First-principles data

Mg-substituted Pbca Hf0.5Zr0.5O2 (antipolar orthorhombic), Mg/(all cations) = 6.25%, compensating O vacancy site fraction = 3.12%, clamped to the polar phase's (001) plane at 0% biaxial strain, in its own lowest orientation, one quasi-random Hf15Zr15Mg2O62 cell; r²SCAN (remark: not checked against measurements); shortest edge of the pseudocubic cell: 5.056 Å; middle edge of the pseudocubic cell: 5.086 Å; longest edge of the pseudocubic cell: 5.236 Å
antipolar orthorhombic (Pbca) HfO2 with Ba on 3.12% of the cation sites and Nb on 6.25% of the cation sites, stress-free, one quasi-random Hf29Nb2BaO64 cell; LDA (remark: not checked against measurements); shortest edge of the pseudocubic cell: 4.965 Å; middle edge of the pseudocubic cell: 5.020 Å; longest edge of the pseudocubic cell: 5.191 Å
t-phase HfO2 (space group P42/nmc) with 3.12 cation% Mg and 3.12 cation% Mo, stress-free, one quasi-random Hf30MgMoO64 cell; GGA-PBEsol (remark: not checked against measurements); shortest edge of the pseudocubic cell: 5.049 Å; middle edge of the pseudocubic cell: 5.052 Å; longest edge of the pseudocubic cell: 5.172 Å
clustered-dopant tetragonal (P42/nmc) ZrO2 with Al on 12.5% of cation sites and compensating vacancies on 3.12% of O sites, the dopants sitting on neighbouring sites, stress-free, Zr28Al4O62 cell; LDA (remark: not checked against measurements); shortest edge of the pseudocubic cell: 5.012 Å; middle edge of the pseudocubic cell: 5.014 Å; longest edge of the pseudocubic cell: 5.109 Å
Hf0.5Zr0.5O2:Sn (Pca2₁, Sn on 6.25% of cation sites), clamped to the polar phase's (111) plane at -2% biaxial strain, in its own lowest orientation, one quasi-random Hf15Zr15Sn2O64 cell; r²SCAN (remark: not checked against measurements); shortest edge of the pseudocubic cell: 5.020 Å; middle edge of the pseudocubic cell: 5.037 Å; longest edge of the pseudocubic cell: 5.224 Å
Hf0.5Zr0.5O2 in the tetragonal P42/nmc structure with Sr replacing 6.25% of the cations, charge-balanced by vacancies on 3.12% of the O sites, clamped to the polar phase's (001) plane at +2% biaxial strain, in its own lowest orientation, one quasi-random Hf15Zr15Sr2O62 cell; GGA-PBEsol (remark: not checked against measurements; the tetragonal cell is distorted, and is tetragonal only on average); shortest edge of the pseudocubic cell: 5.044 Å; middle edge of the pseudocubic cell: 5.141 Å; longest edge of the pseudocubic cell: 5.371 Å
antipolar orthorhombic (Pbca) HfO2 with Sn on 6.25% of the cation sites, clamped to the polar phase's (111) plane at -2% biaxial strain, in its own lowest orientation, one quasi-random Hf30Sn2O64 cell; r2SCAN+rVV10 (remark: not checked against measurements); shortest edge of the pseudocubic cell: 4.959 Å; middle edge of the pseudocubic cell: 5.013 Å; longest edge of the pseudocubic cell: 5.183 Å
antipolar orthorhombic (Pbca) HfO2 with Sc on 12.5% of the cation sites and compensating vacancies on 3.12% of the O sites, clamped to the polar phase's (111) plane at -2% biaxial strain, in its own lowest orientation, one quasi-random Hf28Sc4O62 cell; GGA-PBEsol (remark: not checked against measurements); shortest edge of the pseudocubic cell: 4.983 Å; middle edge of the pseudocubic cell: 5.039 Å; longest edge of the pseudocubic cell: 5.152 Å
Pbcn-ZrO2 containing 3.12 at.% Sc (cation basis) and 1.56 at.% Cl (anion basis), stress-free, one quasi-random Zr31ScO63Cl cell; r²SCAN (remark: not checked against measurements); shortest edge of the pseudocubic cell: 4.995 Å; middle edge of the pseudocubic cell: 5.251 Å; longest edge of the pseudocubic cell: 5.743 Å
Sc-substituted polar orthorhombic ZrO2 with Sc on 12.5% of cation sites and 3.12% of the O sites vacant to compensate it, clamped to the polar phase's (001) plane at 0% biaxial strain, in its own lowest orientation, one quasi-random Zr28Sc4O62 cell; LDA (remark: not checked against measurements); shortest edge of the pseudocubic cell: 5.025 Å; middle edge of the pseudocubic cell: 5.050 Å; longest edge of the pseudocubic cell: 5.148 Å
La-substituted polar orthorhombic ZrO2 with La on 6.25% of cation sites and 1.56% of the O sites vacant to compensate it, clamped to the polar phase's (111) plane at -2% biaxial strain, in its own lowest orientation, one quasi-random Zr30La2O63 cell; r²SCAN (remark: not checked against measurements); shortest edge of the pseudocubic cell: 5.086 Å; middle edge of the pseudocubic cell: 5.123 Å; longest edge of the pseudocubic cell: 5.272 Å
Al-substituted Pbca HfO2 (antipolar orthorhombic), Al/(all cations) = 12.5%, compensating O vacancy site fraction = 3.12%, clamped to the polar phase's (111) plane at +2% biaxial strain, in its own lowest orientation, one quasi-random Hf28Al4O62 cell; r²SCAN (remark: not checked against measurements); shortest edge of the pseudocubic cell: 5.009 Å; middle edge of the pseudocubic cell: 5.099 Å; longest edge of the pseudocubic cell: 5.236 Å
HfO2:Ti (Pca2₁, Ti on 12.5% of cation sites), clamped to the polar phase's (111) plane at 0% biaxial strain, in its own lowest orientation, one quasi-random Hf28Ti4O64 cell; GGA-PBEsol (remark: not checked against measurements); shortest edge of the pseudocubic cell: 4.972 Å; middle edge of the pseudocubic cell: 5.013 Å; longest edge of the pseudocubic cell: 5.212 Å
tetragonal P42/nmc Hf0.5Zr0.5O2 with Sc substituting 6.25% of the cation sites and Cl substituting 3.12% of the anion sites, stress-free, one quasi-random Hf15Zr15Sc2O62Cl2 cell; GGA-PBEsol (remark: not checked against measurements; the tetragonal cell is distorted, and is tetragonal only on average); shortest edge of the pseudocubic cell: 5.104 Å; middle edge of the pseudocubic cell: 5.122 Å; longest edge of the pseudocubic cell: 5.214 Å
Ho-substituted Pbca ZrO2 (antipolar orthorhombic), Ho/(all cations) = 12.5%, compensating O vacancy site fraction = 3.12%, stress-free, one quasi-random Zr28Ho4O62 cell; r²SCAN (remark: not checked against measurements); shortest edge of the pseudocubic cell: 5.094 Å; middle edge of the pseudocubic cell: 5.157 Å; longest edge of the pseudocubic cell: 5.285 Å
(Y, Ta):Hf0.5Zr0.5O2, antipolar orthorhombic Pbca, Y/(all cations) = 6.25%, Ta/(all cations) = 6.25%, clamped to the polar phase's (001) plane at 0% biaxial strain, in its own lowest orientation, one quasi-random Hf14Zr14Y2Ta2O64 cell; LDA (remark: not checked against measurements); shortest edge of the pseudocubic cell: 4.982 Å; middle edge of the pseudocubic cell: 5.007 Å; longest edge of the pseudocubic cell: 5.202 Å